Computed values

Q: What does r²SCAN on HSE06 geometries give for vanadium (V, which isn't a vacancy) on Mg's site in MgO (Fm-3m) (charge +2, spin 1/2, about D4h symmetry, nucleus: Mg with 6 O at 2.06 to 2.13 Å, 3.01 Å from the atom with the most spin, mean of 4 alike) (remark: the isotropic part lacks core polarization)?
A: The ²⁵Mg isotropic hyperfine coupling constant is -1.63 MHz and the anisotropic ²⁵Mg hyperfine coupling constant b (A∥ = a + 2b) is -0.21 MHz.